Simulation summary

crystal & space group & system & functional & remark & computed band gap [eV] \\
\hline
AgZnInSe3 & Cm & (010) surface, 8.3 Å film & HSE & - & 2.12 \\
Ca7Pd2Au2 & Imm2 & (010) surface, 15.2 Å film & GGA-PBEsol & - & 0.00 \\
Rh5Pt4 & I4/mmm & (001) surface, 3.8 Å film & HSE & - & 0.00 \\
Bi₈S₉O₃ & P1 & - & r²SCAN & - & 1.62 \\
Ac₂SiBr₂ & P-3m1 & 2D sheet, 1 layer & rVV10 & - & 0.47 \\
PdPtSb₂ & P-3m1 & (10-10) surface, 3.6 Å film & DFT-LDA & - & 0.00 \\
Ni₆GaAl₅ & Cmmm & (010) surface, 12.2 Å film & DFT-LDA & - & 0.00 \\
Mg2Zn3S4Te & R3m & (11-20) surface, 5.9 Å film & r2SCAN+rVV10 & - & 2.75 \\
Rh₆CuAl₅ & Cmmm & - & HSE & - & 0.00 \\
BaZn₂AsSb & P4/nmm & (100) surface, 4.8 Å film & DFT-LDA & - & 0.00 \\
SrBi2ZrO6 & R3 & - & DD-RSH-CAM & - & 4.81 \\
CoTi₂S₄ & C2/m & (100) surface, 11.0 Å film & PBEsol+DMFT & - & 0.00 \\
Fe5CoPd3Pt & Pmm2 & - & r2SCAN+rVV10 & - & 0.00 \\
PtPdTe₂Se₂ & Pc & (010) surface, 19.6 Å film & HSE & - & 0.00 \\
In₂Ga₃AsSb₄ & Imm2 & (010) surface, 4.4 Å film & HISS & - & 1.28 \\
Y₃MnAl₃Si₂ & P-62m & - & HSE03 & not the ground state & 0.00 \\
Fr₄RbBr₅ & Immm & - & HSEsol & - & 4.87 \\
BaSrPtZn & R3m & (11-20) surface, 4.4 Å film & HSE & - & 0.00 \\
Ta₄Se₃S₅ & Cm & - & HSE06+D3(BJ) & - & 0.00 \\
Cu₄ZrS₄ & I-42m & (001) surface, 5.3 Å film & MS0 & - & 1.50 \\
Ag8Cu & R-3 & (0001) surface, 20.8 Å film & r²SCAN & - & 0.00 \\
MgPo (magnesium polonide) & F-43m & - & DD-r2SCANH & - & 2.40 \\
Rb₄Cu₃AuO₈ & Cm & - & evGW0@PBEsol & - & 3.52 \\
NaAlH4 & I41/a & (101) surface, 4.5 Å film & HISS & - & 6.53 \\